crystal & symmetry & functional & result \\
\hline
LaPd2Al3 & P6/mmm & DFT (r2SCAN) & D_calc 6.44 g cm⁻³; decomposition energy ΔE_d (compound minus competing phases) -41 meV atom⁻¹; cohesive energy 4.70 eV atom⁻¹; density of states at the Fermi level 0.42 per eV per atom \\
CaIn2Te4 & R-3m & r2SCAN+rVV10 & D_calc 5.09 g cm⁻³; decomposition energy ΔE_d (compound minus competing phases) 41 meV atom⁻¹; cohesive energy 3.31 eV atom⁻¹ \\